an O vacancy near the interface of amorphous HfO2 on monolayer MoS2, 6.1 Å into the amorphous HfO2 from interface 2, at a site bonded to 3 Hf by HISS (remark: one site in one model; shallow levels aren't counted; a lower structure may be missing) -> energetically favoured defect charge q throughout the energy gap of single-layer MoS2 2 e